Calculated properties

Task: estimate the ωB97X-D3(BJ) result for the gas-phase ligand exchange Nb(N(CH3)2)5 + SiH2Cl2 → Nb(N(CH3)2)4Cl + SiH2ClN(CH3)2.
Answer: Nb-Cl distance (new bond in the first product) 2.47 Å, Nb-Cl Mayer bond order (new bond in the first product) 1.02, Hirshfeld charge on the Nb in the first product 0.82 e, Si-N distance (new bond in the second product) 1.70 Å, Si-N Mayer bond order (new bond in the second product) 1.21 and Hirshfeld charge on the Si in the second product 0.36 e

Q: What does ωB97X-D3(BJ) give for the product complex of the gas-phase ligand exchange Nb(CH3)2Cl3 + Al(CH3)3 → Nb(CH3)3Cl2 + Al(CH3)2Cl (singlet)?
A: The Nb-Cl distance (bond that the reaction breaks) is 2.63 Å, the Nb-Cl Mayer bond order (bond that the reaction breaks) is 0.54, the Al-C distance (bond that the reaction breaks) is 3.79 Å, the Al-C Mayer bond order (bond that the reaction breaks) is 0.00, the Nb-C distance (bond that the reaction forms) is 2.15 Å and the Nb-C Mayer bond order (bond that the reaction forms) is 1.14.